First-principles data

According to rVV10, a sheet of HfTaSe2Te2 (space group C2/m) (1 layer) (remark: doubtful) has a density of states within about 0.2 eV of the Fermi energy of 0.544 states/eV per atom.

According to HSE12, tetragonal Nb4VIr5(1 1 0) (space group P4/mmm, tetragonal) (6.0 Å film) has a density of states within about 0.2 eV of the Fermi energy of 0.574 states/eV per atom.

At the r2SCAN+SOC level, tetragonal Ir4Rh5 (space group I4/mmm, tetragonal) shows a density of states within about 0.2 eV of the Fermi energy of 0.994 states/eV per atom.

At the r²SCAN level, orthorhombic V2MoGe6 (space group C222, orthorhombic) shows a density of states within about 0.2 eV of the Fermi energy of 0.480 states/eV per atom.

According to r²SCAN, tetragonal ZrTi2In5(1 0 0) (space group I4/mmm, tetragonal) (4.3 Å film) has a density of states within about 0.2 eV of the Fermi energy of 1.268 states/eV per atom.

At the r²SCAN level, tetragonal Rh4CuAl5 (space group P4/mmm, tetragonal) shows a density of states within about 0.2 eV of the Fermi energy of 0.226 states/eV per atom.

According to r²SCAN, tetragonal Ti2Ta5(1 0 0) (space group I4/mmm, tetragonal) (4.9 Å film) has a density of states within about 0.2 eV of the Fermi energy of 0.992 states/eV per atom.

According to PBEsol, orthorhombic IrAgGe2(1 0 0) (space group Pmn2_1, orthorhombic) (5.5 Å film) has a density of states within about 0.2 eV of the Fermi energy of 0.496 states/eV per atom.